First-principles data

| formula | case | method | remark | result |
|---|---|---|---|---|
| reduced-density amorphous InGaZnO₄ (ρ = 5.53 g cm⁻³) | In atom (neighbours O at 2.05, 2.07, 2.13, 2.13 and 2.17 Å; nearest metal Ga at 2.94 Å; 2.67 Å from the defect) at interstitial H (charge +1; as a hydroxyl; nearest metals In at 2.6 Å, In at 2.7 Å, Zn at 2.8 Å, Zn at 3.0 Å and In at 3.1 Å) | HSE06 on r2SCAN geometries | such values missed their lab check, which had only other elements; a learned potential made the glass | indium-115 quadrupolar coupling C_Q 233 MHz; quadrupolar asymmetry parameter ηQ 0.31 |
| In-Ga-Zn oxide (amorphous, 2:1:1 metal atomic ratio) | In atom (bonded to 5 O and 1 H; to 6 O without the defect; 2.07 Å from the defect) at an O vacancy holding one H (charge +1; as H on metal; the missing O was bonded to 2 In and 1 Ga; nearest metals In at 2.1 Å, In at 2.1 Å, Ga at 2.8 Å, Zn at 3.7 Å and Ga at 3.9 Å) | DFT (r2SCAN) | such values missed their lab check, which had only other elements; a learned potential made the glass; includes a lasting rearrangement of the glass | indium-115 quadrupolar coupling C_Q 170 MHz; quadrupolar asymmetry parameter ηQ 0.56 |
| amorphous In-Ga oxide (In:Ga = 2:1) | In atom (bonded to 6 O; 3.47 Å from the defect) at interstitial H (charge +1; as a hydroxyl; nearest metals Ga at 2.5 Å, Ga at 2.6 Å, Ga at 2.6 Å, In at 2.8 Å and In at 2.9 Å) | LAK on r2SCAN geometries | such values missed their lab check, which had only other elements; a learned potential made the glass | indium-115 quadrupolar coupling C_Q 228 MHz |
| In-Ga-Zn oxide (amorphous, 3:1:2 metal atomic ratio) | In atom (neighbours O at 2.04, 2.15, 2.16 and 2.29 Å; H at 1.85 Å; nearest metal In at 3.22 Å; 1.85 Å from the defect) at an O vacancy holding one H (charge +1; as H on metal; the missing O was bonded to 2 In, 1 Ga and 1 Zn; nearest metals In at 2.0 Å, In at 2.2 Å, Ga at 2.3 Å, Zn at 2.9 Å and Ga at 3.3 Å) | DFT (r2SCAN) | such values missed their lab check, which had only other elements; a learned potential made the glass | indium-115 quadrupolar coupling C_Q 166 MHz; quadrupolar asymmetry parameter ηQ 0.38 |